DFT results

beta-gallium oxide in C2/m, (Al_{Ga} + Ti_{Ga}) complex, charge 0, spin 1/2, on the Ga site with 6 O at a mean 2.00 Å and the Ga site with 6 O at a mean 2.00 Å, about C1 symmetry, nucleus: Ga with 4 O at 1.83 to 1.87 Å, 3.44 Å from the atom with the most spin by DD-PBE0 on HSE06 geometries (remark: rough, as it's sensitive to the k-mesh; the isotropic part lacks core polarization) → isotropic ⁶⁹Ga hyperfine coupling a 9.81 MHz, axial ⁶⁹Ga hyperfine coupling b (A∥ = a + 2b) 0.61 MHz
α-gallium nitride, Ir_{Ga} defect, charge 0, spin 1, about Cs symmetry, nucleus: Ga with 4 N at 1.94 to 1.97 Å, 3.26 Å from the atom with the most spin by r2SCAN on HSE06 geometries (remark: the isotropic part lacks core polarization; in a test radical the isotropic part was over 25% off the all-electron value) → isotropic ⁶⁹Ga hyperfine coupling a 22.7 MHz, axial ⁶⁹Ga hyperfine coupling b (A∥ = a + 2b) 1.21 MHz
zinc-blende GaAs in F-43m, Ga on As's site next to S on As's site, charge +1, spin 1, about Cs symmetry, nucleus: Ga with 4 Ga at 2.39 to 2.52 Å, part of the defect and with the most spin by HSE06 (remark: the ground state is unsure; the isotropic part lacks core polarization) → isotropic ⁶⁹Ga hyperfine coupling a -89.3 MHz, axial ⁶⁹Ga hyperfine coupling b (A∥ = a + 2b) -40.3 MHz